Calculated properties

tetragonal La$_3$ZnIn$_2$ [No. 123] (+2.25% biaxial strain in the (001) plane, other dimensions held) was studied in DFT (r2SCAN), where its average DOS within approximately ±0.2 eV of the Fermi level equals 0.842 states/eV per atom, its energy relative to the unstrained structure equals 9.487 meV/atom and its avg. in-plane stress (+ = tension) equals 2.166 GPa.

monoclinic HfMnFe$_6$Al$_4$ [No. 12] was studied in DFT (PBEsol) (remark: doubtful: the cell and its end members may not have kept one structure), where its ΔE$_{mix}$ vs. Cmmm MnFe$_3$Al$_2$ and Cmmm HfFe$_3$Al$_2$ equals 22.05 meV/atom.